{"compound": "Ta2WN3", "space_group": "P-6", "system": "on the lattice of Ta2NbN3", "method": "r2SCAN", "mean distance to the nearest neighbour [Å]": 2.082, "mean distance from the W site to its 6 nearest neighbours [Å]": 2.167}
{"compound": "Ag₂MgO₄Si", "space_group": "I4̄", "system": "under an applied pressure of 4 GPa", "method": "HSE06", "mean electron effective mass [m_e]": 0.40}
{"compound": "LaLuTa2N4O2", "space_group": "Fmm2", "method": "HSE06", "calculated smallest direct gap [eV]": 2.273, "median energy of the optical transitions [eV]": 5.812}
{"compound": "Al₂GaLa₂Sb", "space_group": "P6̄m2", "method": "r2SCAN", "density of states within about 0.2 eV of the Fermi level [states/eV per atom]": 0.227}
{"compound": "B₃InN₂Sb₂", "space_group": "Pmm2", "method": "LDA", "density of states within about 0.2 eV of the Fermi level [states/eV per atom]": 0.135}
{"compound": "Au₂InSb", "space_group": "P4/mmm", "method": "PBEsol", "density of states within about 0.2 eV of the Fermi level [states/eV per atom]": 0.394, "mean Fermi velocity [10⁵ m/s]": 10.64}
{"compound": "urea phase IV (CH₄N₂O)", "method": "HSE12s+SOC", "calculated band gap [eV]": 7.0}
{"compound": "Cd2HgZn2Te5", "space_group": "R3m", "method": "AK13", "hole mass (harmonic mean over directions) [m_e]": 0.308}
{"compound": "C₂H₆N₁₀S₂", "space_group": "P1̄", "system": "-0.5% isotropic strain within the (001) plane", "method": "HSE06+D3", "calculated band gap [eV]": 3.4}
{"compound": "Au₆HfMn", "space_group": "C2/m", "method": "r2SCAN", "longitudinal speed of sound in a polycrystal [km/s]": 3.480, "transverse speed of sound in a polycrystal [km/s]": 1.514, "elastic Debye temperature [K]": 196.0}
{"compound": "C₂CaF₆O₆S₂", "space_group": "R3̄", "system": "+1.2% isotropic strain within the (0001) plane", "method": "rev-vdW-DF2", "mean electron effective mass [m_e]": 0.88}
{"compound": "Ag₄GeS₆Si", "space_group": "Cm", "system": "under an applied pressure of 8 GPa", "method": "optB86b-vdW", "calculated smallest direct gap [eV]": 1.012}
{"compound": "O₃SnZn", "space_group": "R32", "method": "LDA", "mean electron effective mass [m_e]": 0.19}
{"compound": "Ti3FeCu", "space_group": "Fmmm", "method": "PBEsol", "volume [Å³/atom]": 15}
{"compound": "BaLiLuTe₃", "space_group": "P2₁/m", "method": "HSE06", "calculated smallest direct gap [eV]": 1.606}
{"compound": "Fe₆InSi", "space_group": "R3̄m", "system": "ferromagnetically ordered", "method": "LDA", "density of states within about 0.2 eV of the Fermi level [states/eV per atom]": 1.164, "spin polarisation near the Fermi level [%]": 20.48, "largest spin moment on one atom [μB]": 2.286}